Simulation summary

When PdAuSn (I4/mmm) is calculated with DFT-PBEsol, the average DOS within approximately ±0.2 eV of the Fermi level is 0.452 states/eV per atom, the shear modulus (VRH average) is 28.65 GPa, the isotropic Young's modulus in the Voigt–Reuss–Hill (VRH) scheme is 80.04 GPa, the C11 is 155.0 GPa, the C12 is 106.8 GPa and the C13 is 107.4 GPa.
When Ge2Si (I41/amd) (+3% biaxial strain in the (001) plane) is calculated with PET-OMAD-S (machine-learned potential), the average lattice thermal conductivity at 300 K is 43.00 W/m-K, the phonon thermal conductivity perpendicular to the c-axis at 300 K is 50.12 W/m-K, the κL along the c axis at 300 K is 28.76 W/m-K and the orientation-averaged phonon thermal conductivity at 300 K for isotopically pure material is 50.28 W/m-K.
We ran DFT-PBEsol on TaTiC2 (R3m) and found that its bulk resistivity × MFP, basal plane is 13.94 10⁻¹⁶ Ω m² and its c-axis resistivity scaling figure of merit (ρ0λ) is 12.97 10⁻¹⁶ Ω m².
We ran PBEsol+D3(BJ) on SrAlSiH (P3m1) (-1.5% biaxial strain in the (0001) plane) and found that its total energy per atom referenced to zero strain is 4.788 meV/atom and its average of the two in-plane principal stresses (tension taken as positive) is -2.923 GPa.